{"compound": "PrBi3Se6", "space_group": "P21/m", "method": "HSE06", "remark": "4f levels left out", "calculated band gap [eV]": 1.52}